DFT results

compound & system & method & remark & log10 of the forward rate coefficient in s⁻¹ per surface site at 200 °C, for unit coverages of the reactants & log10 of the forward rate coefficient in s⁻¹ per surface site at 300 °C, for unit coverages of the reactants & log10 of the forward rate coefficient in s⁻¹ per surface site at 400 °C, for unit coverages of the reactants \\
\hline
reaction IrCl(CO)3* + Si* → Ir(CO)3* + SiCl* on Ir(111) precovered with 7.8 Si per nm² & A = 1.03 nm² & harmonic transition-state theory on rev-vdW-DF2 & this method missed its lab check on clean surfaces' barriers; a bond is so stretched that an adsorbate may be little more than its pieces; it may split as it lands; the barrier may be far too high, as the path may not begin at the reactant's lowest pose; only an estimate, as no saddle converged; may be too fast, as any rise to the separated fragments isn't counted & 3.8 & 5.3 & 6.4 \\